DFT results

zinc-blende GaP [F-43m], Ir on Ga's site | DD-RSH-CAM | nearest-neighbour Ir–P distance, charge state -1: 2.26 Å | off-center displacement of Ir (charge state -1): 0.17 Å | nearest-neighbour Ir–P distance, charge state -2: 2.26 Å | off-center displacement of Ir (charge state -2): 0.19 Å